Simulation summary

AlHfInTi (space group P4mm, No. 99)
functional: HSE06
remark: without LO-TO splitting
ω_max(Γ): 309 cm-1

AsP3Si2Zn2 (space group C2, No. 5)
functional: LDA
volume: 19 Å3/atom

BaCaMg (space group P4/nmm, No. 129)
functional: r2SCAN
formation energy per atom: 0.0 eV per atom

Al3P2Sb (space group P3m1, No. 156)
functional: r2SCAN0
computed lowest direct bandgap: 2.424 eV

CNTiW (space group Pmn21, No. 31)
functional: r2SCAN
ρ: 10.55 g/cm3
avg. NN distance rNN: 2.146 Å
a: 2.887 Å
b-axis length: 5.569 Å
lattice parameter c: 5.043 Å
mean distance between the titanium site and the 6 closest atoms: 2.187 Å

BaLa2Mg3 (space group P4/mmm, No. 123), under uniaxial strain of -4.5% in the [110] direction
functional: PBEsol
remark: without LO-TO splitting
ω_max(Γ): 218 cm-1

InIrPdSc (space group I-4m2, No. 119)
functional: r2SCAN+rVV10
formation energy per atom: -0.8 eV per atom

Hf5Se12Sn (space group F222, No. 22)
functional: PBE0
remark: doubtful
computed band gap Eg: 1.5 eV

Sr2AuP (space group R3m)
functional: PBEsol
formation energy per atom: -0.8 eV per atom

Pt3Ta (space group Pm-3m, No. 221)
functional: PET-OMat-S (machine-learned potential)
remark: without LO-TO splitting
ω_max(Γ): 158 cm-1

AgAl4La2Pt5 (space group Cmmm, No. 65)
functional: r2SCAN
formation energy per atom: -1.0 eV per atom

Al4As5Ga2Sb (space group R3, No. 146)
functional: MACE-MPA-0 (machine-learned potential)
formation energy per atom: -0.4 eV per atom

Ga4B2As3Sb3 (space group P3m1)
functional: LDA
remark: without LO-TO splitting
ω_max(Γ): 638 cm-1

CdF6Tl2Zn (space group P4/mmm, No. 123)
functional: DD-RSH-CAM+SOC
computed lowest direct bandgap: 6.597 eV

AsAuSi (space group R3m, No. 160)
functional: PET-OMat-S (machine-learned potential)
wavenumber of the lowest-lying optical phonon at the Brillouin zone centre (negative if imaginary): 77.93 cm-1

AgAlS2 (space group R-3m), -3.6% uniaxial strain along [1-100]
functional: HSE06
a: 3.458 Å
lattice parameter c: 21.87 Å
ρ: 4.286 g/cm3
avg. NN distance rNN: 2.365 Å
shortest center-to-vertex distance in the S coordination polyhedron: 2.364 Å
longest S–neighbour distance in the first coordination sphere: 2.413 Å
observed: unstrained AgAlS2 (chalcopyrite, I-42d): density = 3.94 g/cm³